Simulation summary

Y5LaN6 [No. 12] by PBEsol → V/N 15.0 Å³/atom
Cs2BaH4 [I4/mmm] by WC → V/N 28.6 Å³/atom
Pd8B3C [No. 89] by SevenNet-l3i5 (machine-learned potential) → V/N 12.1 Å³/atom
Sc3Pd2Al3Si [P-62m] by LDA → V/N 16.8 Å³/atom
Mo3Cu [No. 10] by HSE12s → V/N 14.6 Å³/atom
TiTa2W3 [P-3m1] by PBEsol → V/N 16.2 Å³/atom
Rh5Sn [No. 65] by r2SCAN → V/N 14.6 Å³/atom
Ga5P2AsBi2 [No. 5] by LDA → V/N 24.0 Å³/atom